formula, symmetry, case, functional, remark, result
HfZrO4, Pc, "F on O's site next to Ta on Hf's site, polar orthorhombic phase, Hf and Zr in alternate (001) planes, charge -1, spin 1/2, on the O site with 2 Hf and 2 Zr at a mean 2.19 Å, about C1 symmetry, nucleus: Zr with 7 O at 2.04 to 2.31 Å, 3.17 Å from the atom with the most spin", DD-PBE0 on HSE06 geometries, hardly checked against measurements for such a metal; this charge is never the stable one; the isotropic part lacks core polarization, ⁹¹Zr anisotropic hyperfine coupling constant b (A∥ = a + 2b) -4.64 MHz
a free-standing (111) film of 5 cation layers cut from cubic (Fm-3m) ZrO2, -, with 1 HF taken up on each face per 45 Å² cell, r²SCAN on r²SCAN+rVV10 geometries, "not checked against measurements; the film left that phase as it relaxed, and what it became depends on the search; the bare film was held to its symmetry", "average adsorption energy E_ads per HF molecule, referenced to the clean slab (negative if favourable) -2.610 eV"
SiO₂ layer on the 4H-SiC(11̄00) surface, -, O atom (bonded to 1 C at 1.44 Å and 1 Si at 1.62 Å with an angle of 122°; 2.6 Å from the defect's centre; 1.0 Å into the amorphous SiO2 from the interface) at a Si dangling bond (backed by three C) (charge 0; spin moment 1 μB; 0.4 Å into the 4H-SiC from the interface) in a stack, HSE06 ΔSCF, atoms' shifts narrowly missed their lab check; one small model of the interface; the mean of any spin-split line, EB − ⟨EB⟩ for O 1s (average taken inside the amorphous SiO₂ without the defect) -0.59 eV
"O-deficient, Gd-doped monoclinic HfO₂ (P21/c), 6.25% of cation sites holding Gd and 1.56% of O sites empty for charge neutrality", -, "Hf₃₀Gd₂O₆₃ SQS supercell, one configuration, matched to the polar phase's (111) plane at 0% biaxial strain, own lowest-energy orientation", PBEsol, not checked against measurements; the monoclinic phase is strongly distorted, total energy difference with respect to the Pca2_1 ferroelectric film 31.5 meV per formula unit
rhodium aluminide, Pm3̄m, under [100] uniaxial tensile stress, PBEsol, past the first instability in r2SCAN, true stress in tension at 57.5% strain 43.8 GPa; true stress in tension at 60% strain 43.3 GPa; true stress in tension at 62.5% strain 42.6 GPa
model 3 of the SiO₂/Si(001) interface, -, "Si dangling bond (backed by three Si, a centre of the Pb family) with added Br near the interface, 0.9 Å deep in Si, measured from interface 1", HISS, "one site in one model; the site was built around H, so may be tight; a lower structure may be missing; not checked against measurements", "bromine binding energy (positive when bound, relative to the free atom) for a charge-conserving reaction at q = 0 3.20 eV; binding energy relative to an isolated Br atom with the Fermi level at the Si valence band maximum (positive = bound) 3.12 eV; energy gained on binding a free bromine atom when the Fermi level lies at silicon mid-gap 3.20 eV; binding energy Eb with respect to a free Br atom (EF at the Si CBM, Eb > 0 if bound) 2.98 eV"
association complex formed by ScH₂Cl and SiH₄ in the gas phase before they exchange ligands to yield ScH₃ and SiH₃Cl, -, multiplicity: singlet, r²SCAN-D4//ωB97X-D3(BJ), not checked against measurements, enthalpy relative to the separated reactants at 298 K -40.8 kJ mol⁻¹
fcc Ir Σ5(310)[001] symmetric tilt grain boundary with substitutional Th, -, "44-site bicrystal (narrowest width 3.9 Å, GBs 14 Å apart) with one Th per 0.23 nm² of GB, stretched normal to the GB plane at 0 K with the lateral cell vectors frozen", RPBE, not checked against measurements, gain in theoretical tensile strength over the clean boundary (negative if weakened) -21.8 %
α-cristobalite SiO2(101) with 4.9 single silanols per nm², -, "reaction O-H* + LaCp3 → O-La(C5H5)2* + CpH (first ligand exchange), 1.63 nm² cell", HSE06-D3(BJ)//r²SCAN+rVV10, r2SCAN+rVV10 missed its lab check on barriers, energy barrier relative to the adsorbed reactants 0.78 eV; energy of the activated complex with the isolated reactants taken as zero -0.88 eV; reverse barrier height measured from the adsorbed product state 0.48 eV
intermetallic Al₃Ir, P6₃/mmc, "isolated [101̄0] wire in vacuum, 0.79 nm in diameter,, 24 atoms/cell, cell formula Al₁₈Ir₆", PBEsol on rescaled r²SCAN geometries, this method missed its lab check on elements' work functions, Φ 4.41 eV
C, Fd-3m, "Mn on C's site, charge +1, spin 1, about C3v symmetry, nucleus: C with 3 C at 1.51 Å and 1 Mn at 1.77 Å, 1.77 Å from the atom with the most spin, mean of 4 alike", HSE06, -, ¹³C hyperfine A-tensor eigenvalue closest to zero -20.2 MHz; intermediate-magnitude principal value of the ¹³C hyperfine tensor -20.2 MHz; principal ¹³C hyperfine coupling constant of largest magnitude -28.5 MHz; part of the ¹³C hyperfine constant a_iso due to core-electron spin polarization 7.86 MHz
"Ge(111), with one H on each top Ge atom", -, "reaction Ge-H* + Ti(NMe2)4 → Ge-Ti(NMe2)3* + HNMe2 (ligand exchange on a hydrogen-ended surface), 1.25 nm² cell", rev-vdW-DF2//r²SCAN+rVV10, not checked against measurements, reaction energy with both reactants and products at infinite separation -0.34 eV
NbP, I41md, "free-standing 0.67 nm thick (100) film, 4 atomic layers, with 2.6 Cl atoms/nm² adsorbed in an ordered layer on the top face, 300 K, current along [010]", PBEsol on rescaled r²SCAN geometries, not checked against measurements, G_ball/W 3.50 G₀/nm; ballistic Landauer conductance per cross-sectional area G/A 0.408 ×10¹⁵ S/m²; ballistic conductance per unit area normalised by its bulk value 6.33; σ/σ_bulk (same constant τ) 3.25; ballistic conductance relative to the clean film along the same crystal direction 0.840
C₂H₄(a) → CH₂CH(a) + H(a) on RuAl(110)-Al/Ru, -, -, r²SCAN+rVV10//rev-vdW-DF2, not checked against measurements; the slab's lower magnetic state isn't used, reaction energy for separately adsorbed reactants and products -0.29 eV
unterminated amorphous HfO₂, -, "reaction Hf(NMe2)4 → Hf(NMe2)3* + NMe2* (dissociative adsorption), 1.19 nm² supercell", HSE06-D3(BJ)//r²SCAN+rVV10, r2SCAN+rVV10 missed its lab check on barriers; a higher saddle may lie on the way; one patch of a glass that a learned potential made; the saddle covers only a later part of the step; the saddle covers only part of the step; the saddle may be that of another motion, backward energy barrier 0.17 eV
amorphous Al₂O₃ surface at a coverage of 7.2 F atoms per nm², -, "Si atom (bonded to 2 N and 2 C) of intact adsorbed SiMe2(NMe2)2, areal coverage of 0.90 per square nanometer", r²SCAN+rVV10, "one small patch, and a learned potential made the glass; the surface is metastable, as it has a lower form", min. Si-N bond distance 1.79 angstrom; d_max(Si–N) 1.82 angstrom; min. Si-C bond distance 1.85 angstrom; d_max(Si–C) 1.87 angstrom; height relative to the topmost heavy atom of the surface before adsorption 1.4 angstrom
gas-phase silylation Mo((CH3)3CN)2Cl2 + Si2H6 → Mo((CH3)3CN)2(SiH3)Cl + SiH3Cl, -, -, PBE0-D3(BJ)//ωB97X-D3(BJ), not checked against measurements, ΔHr(T = 298 K) 13.1 kJ mol⁻¹
Mn-for-Ti substitutional defect at the coincidence heterointerface between C54 TiSi₂(001) and Ta-terminated WC-type TaN(0001), -, "lowest-energy configuration, one solute atom per 1.38 nm² of interface, 7:19 surface-cell coincidence, in-plane rotation of 4.2°, in-plane strains of -1.2% and -1.8% in TaN, a the shortest and c the longest lattice vector", r2SCAN, "an idealized interface, with no sites tried inside the TaN; the host has moments that may be an artifact", minimum Mn-Si distance from the solute 2.37 angstrom; minimum Mn-Ta distance from the solute 2.70 angstrom; minimum Mn-Ti distance from the solute 3.04 angstrom; net Bader charge of the Mn solute 0.12 e; Hirshfeld magnetic moment of the Mn solute 2.31 Bohr magnetons; Voronoi atomic volume of segregated Mn 14.1 Å³
"HBr-covered tetragonal SrTiO₃(001), SrO-terminated, at 2.5 HBr per nm², starting from the bare surface", -, 1.21 nm² surface cell, r²SCAN+rVV10, from a provisional projection, "mean ICOHP of the intact back bonds to Sr, Ti before the modification (surface O bonded to 1 H of the added atoms) -2.13 eV; mean ICOHP of the intact back bonds to Sr, Ti after the modification (surface O bonded to 1 H of the added atoms) -1.38 eV"
4H-SiC, P63mc, "Al on Si's site next to Mg on Si's site, in its lowest form at each charge", r2SCAN, the spin is unsure; not checked against measurements, "relaxation volume in charge state -1 with the Fermi level at the valence band maximum 11.1 Å³; relaxation volume of the defect with charge -1, electron chemical potential at the CBM 10.7 Å³; biaxial strain coefficient of the formation energy ((001) plane, tensile strain positive) in charge state -1, Fermi energy at the valence-band maximum -291 meV/%; minimum ∂E_form/∂ε over orientations, uniaxial tension along [100] with lateral relaxation, charge state -1, Fermi level at Ev -152 meV/%; strain coefficient of the formation energy (tension positive) for uniaxial loading along [100] with free lateral relaxation, most positive over orientations, charge -1, Fermi level at EV -99 meV/%"
Si solute atom at a CSL interface of Rh(111) and Ti(0001), -, "solute coverage 1 atom per 1.00 nm², 16:13 coincidence cell, 13.9° rotation, Ti strained 1.6% and 1.6%", r2SCAN, "this method missed its lab check; an idealized interface, with no sites tried inside the Ti; a lower structure may exist; the conductor would break within itself first", "Rice-Wang change in work of separation per solute atom, solute on the Rh fracture surface (negative if embrittling) -0.66 eV; change in work of separation per unit area (solute on the Rh fracture surface) -0.11 J/m^2"
surface step Rh(acac)(CO)₂* → Rh(acac)(CO)* + CO* on B-precovered Rh(211) (11.2 B/nm²), -, "1.78 nm² cell, acac: acetylacetonate", optB88-vdW//rev-vdW-DF2, the same calculation in rev-vdW-DF2 missed its lab check on clean surfaces' barriers; the surface itself rearranges; it binds differently on the clean surface, "ΔEa,app (covered − clean), with gas-phase reference states 0.78 eV"
amorphous Ga-Zn oxide (Ga:Zn = 1:5), -, "Zn atom (bonded to 4 O; 3.24 Å from the defect) at interstitial H (charge -1; as a hydroxyl; nearest metals Zn at 2.3 Å, Zn at 2.4 Å, Zn at 2.6 Å, Ga at 2.6 Å and Zn at 2.6 Å)", HSE06 on r²SCAN geometries, "such values missed their lab check; a learned potential made the glass; metals trap two of the electrons, and in HSE06 such forms are almost never as stable as charge +1; includes a lasting rearrangement of the glass", ⁶⁷Zn NMR quadrupolar coupling parameter C_Q 15.6 MHz
inward migration of N at Al-terminated γ-TiAl(110), -, "indices of the four-atom cell, the most weakly bound atom of an adsorbed layer of 4.4 N atoms/nm² (3 per cell), with the others left on the surface, from its most stable site up to 2.15 Å deep to that 2.15 to 5 Å deep", RPBE on rescaled rev-vdW-DF2 geometries, not checked against measurements; the shallow and deep sites lie at nearly one depth, "effective barrier for the overall process, ZPE not included 2.00 eV"